Calculated properties

Q: What does DFT (r2SCAN) give for Pb₈Ti₈O₂₃ in Pmm2, orthorhombic?
A: The mass per unit volume is 7.51 g cm⁻³, the energy above the convex hull of competing phases is 67 meV atom⁻¹ and the crystal binding energy relative to isolated atoms is 5.69 eV per atom.

Q: What does DFT (r2SCAN) give for antiperovskite Mn3PtN in Pm-3m?
A: The shear modulus G is 86 GPa and the Young's modulus E is 215 GPa.

Task: estimate the BSE on r2SCAN result for Na₂Y₂B₂TeO₁₀ in P2₁/c, monoclinic.
Answer: O K-edge linear dichroism 3.81 Mb and BSE depth of the lowest-energy O K-edge XAS peak below the CBM 2.3 eV

Q: What does DFT (r2SCAN) give for a (001) slab of SrPbO₂ in P2₁/m, monoclinic?
A: The E_vac − E_VBM is 5.04 eV.

Task: estimate the DFT (r2SCAN) result for half-Heusler VCoSb.
Answer: bandwidth of hyperbolic dispersion 0.00 eV, chroma in the L*a*b* color space 4, CIELAB L* 74.6, a* 1, b* (yellowness/blueness) -4 and minimum plasma energy over polarizations 1.87 eV

Q: What does derived from AMSET without the carriers' screening of phonons (r2SCAN's bands fitted to HSE06's, with spin-orbit coupling), and from the phonons' Boltzmann equation (r2SCAN) give for cubic pyrochlore yttrium pyrogermanate?
A: The peak n-type ZT at 900 K with the lattice thermal conductivity scaled from 300 K is 0.076.

Q: What does r2SCAN with spin-orbit coupling give for Cd₂GeSiAs₄ in I4̄, tetragonal?
A: The energy gap at the r²SCAN level with spin–orbit interaction is 0.62 eV.

Q: What does r2SCAN+U with independent particles and r2SCAN+U's gap, where absorption reaches 1 per μm give for KGdCuO₃ in C2/m, monoclinic?
A: The photon energy at α = 1 × 10⁴ cm⁻¹ is 1.90 eV.

Q: What does DFT (r2SCAN) give for LiMn₃O₆ in C2/c, monoclinic?
A: The volume is 10.2 A^3/atom.

Q: What does DFT (r2SCAN) give for Fe₁₃Sn₂ in P1̄, triclinic?
A: The magnetization M is 2.27 μB/atom.

Task: estimate the DFT (r2SCAN) result for a (103) slab of MgBeSi₂P₄ in I4̄, tetragonal (remark: may be polar).
Answer: surface energy per unit area 1.05 J/m2

Q: What does r2SCAN+rVV10 give for BiGaTe in Pnma, orthorhombic?
A: The shear modulus G is 19 GPa and the Young's modulus E is 47 GPa.